Calculated properties

## beta-HfB₂O₅, temperature: 300
Boltzmann equation in r2SCAN results
orientation-averaged phonon thermal conductivity at 300 K from r²SCAN Boltzmann transport calculations: 13.15 W m-1 K-1
lowest principal lattice thermal conductivity at 300 K from the phonon Boltzmann equation with r2SCAN force constants: 11.83 W m-1 K-1
ratio of κL in the most conductive direction to that in the least conductive at 300 K (Boltzmann transport, r²SCAN): 1.33
average phonon linewidth-to-frequency ratio at 300 K from the Boltzmann transport equation with r2SCAN: 0.87 %
off-diagonal share of the lattice thermal conductivity at 300 K from r2SCAN Boltzmann transport: 3.53 %

## zinc tin nitride (No. 115), temperature: 300, grain: 20
Boltzmann equation in r2SCAN results
orientation-averaged phonon thermal conductivity at 300 K from r²SCAN Boltzmann transport calculations: 61.08 W m-1 K-1
lowest principal lattice thermal conductivity at 300 K from the phonon Boltzmann equation with r2SCAN force constants: 51.31 W m-1 K-1
ratio of κL in the most conductive direction to that in the least conductive at 300 K (Boltzmann transport, r²SCAN): 1.29
average phonon linewidth-to-frequency ratio at 300 K from the Boltzmann transport equation with r2SCAN: 0.40 %
off-diagonal share of the lattice thermal conductivity at 300 K from r2SCAN Boltzmann transport: 0.00 %
r²SCAN κl,avg at T = 300 K and grain size d = 20 nm: 10.9 W m-1 K-1

## Y2W3O12 (P-1), temperature: 300
Boltzmann equation in r2SCAN results
orientation-averaged phonon thermal conductivity at 300 K from r²SCAN Boltzmann transport calculations: 1.47 W m-1 K-1
lowest principal lattice thermal conductivity at 300 K from the phonon Boltzmann equation with r2SCAN force constants: 1.22 W m-1 K-1
ratio of κL in the most conductive direction to that in the least conductive at 300 K (Boltzmann transport, r²SCAN): 1.38
mean relative phonon linewidth at 300 K (r2SCAN): 3.5 %
off-diagonal share of the lattice thermal conductivity at 300 K from r2SCAN Boltzmann transport: 35.00 %

## CaOs₂O₆ (No. 136), temperature: 300, grain: 50
Boltzmann equation in r2SCAN results
remark: without scattering by spins
orientation-averaged phonon thermal conductivity at 300 K from r²SCAN Boltzmann transport calculations: 19.09 W m-1 K-1
lowest principal lattice thermal conductivity at 300 K from the phonon Boltzmann equation with r2SCAN force constants: 19.06 W m-1 K-1
ratio of κL in the most conductive direction to that in the least conductive at 300 K (Boltzmann transport, r²SCAN): 1.00
r²SCAN κl,avg at T = 300 K and grain size d = 50 nm: 8.3 W m-1 K-1

## K₂Zn₃Sn₂Sb₆ (No. 217), temperature: 300
Boltzmann equation in r2SCAN results
orientation-averaged phonon thermal conductivity at 300 K from r²SCAN Boltzmann transport calculations: 0.87 W m-1 K-1
lowest principal lattice thermal conductivity at 300 K from the phonon Boltzmann equation with r2SCAN force constants: 0.87 W m-1 K-1
ratio of κL in the most conductive direction to that in the least conductive at 300 K (Boltzmann transport, r²SCAN): 1.00
average phonon linewidth-to-frequency ratio at 300 K from the Boltzmann transport equation with r2SCAN: 2.75 %
off-diagonal share of the lattice thermal conductivity at 300 K from r2SCAN Boltzmann transport: 16.23 %

## Cs₃AsTe₃ (No. 15), temperature: 300
Boltzmann equation in r2SCAN+rVV10 results
orientation-averaged phonon thermal conductivity at 300 K from r²SCAN Boltzmann transport calculations: 0.26 W m-1 K-1
lowest principal lattice thermal conductivity at 300 K from the phonon Boltzmann equation with r2SCAN force constants: 0.23 W m-1 K-1
ratio of κL in the most conductive direction to that in the least conductive at 300 K (Boltzmann transport, r²SCAN): 1.30
mean fractional phonon linewidth ⟨Γ/ω⟩ at T = 300 K from vdW-corrected r²SCAN: 5.3 %
proportion of κ_lat due to interband phonon tunnelling at 300 K (r2SCAN with vdW interactions): 46 %

## CaGa₂AlON₃ (No. 186), temperature: 300
Boltzmann equation in r2SCAN results
orientation-averaged phonon thermal conductivity at 300 K from r²SCAN Boltzmann transport calculations: 46.56 W m-1 K-1
lattice thermal conductivity along the least conductive direction at 300 K (r2SCAN): 28.1 W m-1 K-1
ratio of κL in the most conductive direction to that in the least conductive at 300 K (Boltzmann transport, r²SCAN): 1.98
average phonon linewidth-to-frequency ratio at 300 K from the Boltzmann transport equation with r2SCAN: 0.50 %
off-diagonal share of the lattice thermal conductivity at 300 K from r2SCAN Boltzmann transport: 0.00 %

## Lu₃Au₃Sb₄ (No. 220), temperature: 300
Boltzmann equation in r2SCAN results
orientation-averaged phonon thermal conductivity at 300 K from r²SCAN Boltzmann transport calculations: 0.99 W m-1 K-1
lowest principal lattice thermal conductivity at 300 K from the phonon Boltzmann equation with r2SCAN force constants: 0.99 W m-1 K-1
ratio of κL in the most conductive direction to that in the least conductive at 300 K (Boltzmann transport, r²SCAN): 1.00
average phonon linewidth-to-frequency ratio at 300 K from the Boltzmann transport equation with r2SCAN: 1.93 %
off-diagonal share of the lattice thermal conductivity at 300 K from r2SCAN Boltzmann transport: 12.03 %